VSi₂ in #180, decohesion between adjacent (0001) planes, C40 phase by r2SCAN meta-GGA (remark: this method missed its lab check; r2SCAN probably overstates the clean faces' magnetism; leaves out plastic flow and lattice trapping) => Griffith fracture toughness K_Ic 1.30 MPa m^0.5
TiSi in #62, decohesion between adjacent (010) planes, FeB type, b < c < a by r2SCAN meta-GGA (remark: this method missed its lab check; leaves out plastic flow and lattice trapping) => Griffith K_Ic for the least tough crack-front direction 1.03 MPa m^0.5, ideally brittle (Griffith) mode I toughness, maximised over crack front orientation 1.06 MPa m^0.5
HfO₂ in #29, decohesion between adjacent (010) planes, polar orthorhombic structure, axes b < c < a by r2SCAN meta-GGA (remark: this method missed its lab check; leaves out plastic flow and lattice trapping) => Griffith K_Ic for the least tough crack-front direction 1.13 MPa m^0.5, ideally brittle (Griffith) mode I toughness, maximised over crack front orientation 1.19 MPa m^0.5